DFT results

crystal	space group	case	theory	remark	summed spin population Σρ(Hf) [electrons]	summed spin population Σρ(In) [electrons]	summed spin population Σρ(O) [electrons]	summed spin population Σρ(S) [electrons]
monoclinic hafnia	P2₁/c	O-site S complexed with Hf-site In, defect charge 0, S = 1/2, O position (3 × Hf, d_avg = 2.08 Å), ~C1 point symmetry	DD-PBE0 on HSE06 geometries	this charge is never the stable one	0.02	0.01	0.50	0.47